Computed values

Crystal & Case & Method & Remark & Nuclear quadrupole coupling constant C_Q of ⁶⁷Zn [MHz] & Quadrupole asymmetry parameter η \\
\hline
low-density non-crystalline InGaZnO$_4$ (mass density 5.53 g/cm³) & Zn atom (neighbours O at 1.90 and 1.96 Å; H at 1.55 Å; nearest metal Zn at 2.98 Å; 1.55 Å from the defect) at an O vacancy holding two H (charge 0; as two H on metals; the missing O was bonded to 3 In and 1 Ga; nearest metals Ga at 1.9 Å, In at 2.3 Å, In at 2.4 Å, In at 2.8 Å and In at 3.6 Å) & LAK on r²SCAN geometries & such values missed their lab check; a learned potential made the glass; includes a lasting rearrangement of the glass & 47.2 & 0.74 \\